Calculations on chalcopyrite LiInTe₂ with r2SCAN+rVV10 yield an atomic volume of 32.7 Å³/atom.
Calculations on CoS (F-43m) (temperature: 300) with Boltzmann equation in the hybrid HSE06 (remark: without scattering by spins) yield a mean phonon thermal conductivity at 300 K from Boltzmann transport with the HSE06 hybrid functional of 87.43 W m⁻¹ K⁻¹, a phonon thermal conductivity κph in the direction where it is lowest, from the Boltzmann equation with HSE06 at 300 K of 87.43 W m⁻¹ K⁻¹ and a ratio of maximum to minimum directional lattice thermal conductivity at 300 K from the Boltzmann transport equation with HSE06 of 1.00.
Calculations on LiZr₃TaN₆ (C2, No. 5) with Meep, on r2SCAN with the gap of HSE06 yield a wire-grid polarizer extinction ratio at 248 nm of 54.3 dB and a wire grid polarizer transmission (248 nm) of 41 %.
Calculations on K₃Ga₂V₃O₁₂ (C2/c, No. 15) with r2SCAN+U yield a heat of formation of -2.32 eV per atom.
With r2SCAN+rVV10, we obtain for LaSbTe (Pnma, No. 62) an atomic volume of 31.3 Å³/atom.
With DFT-r2SCAN, we obtain for ZrNb2WO10 (P1) an atomic volume of 13.3 Å³/atom.
With DFT-HSE06, we obtain for AlBO₃ (C2/c, No. 15) a calculated minimum vertical gap between the valence and conduction bands of 8.53 eV.
With r2SCAN, from the optical spectrum, we obtain for Ca₂Y₂TeSe₃ (R-3m, No. 166) a ħω_p (Drude) of 2.52 eV.